Crystal & Case & Functional & Remark & ΔE$_{rxn}$ for the ligand-uptake step [eV] \\
\hline
fluorinated monoclinic HfO2(-111), with 18.3 F per nm² & reaction Hf(NH2)3* + F* + NH3(g) → Hf(NH2)4* + HF(g) at a top Hf atom (originally bonded to already come out onto the surface, 6.3 Å from its site, and has 6 F), in a rebuilt form of the surface, 1.31 nm² cell & r²SCAN+rVV10 & not checked against measurements; the surface has many rebuilt forms, and lower ones may exist; the surface is metastable, as it has a lower form & 1.05 \\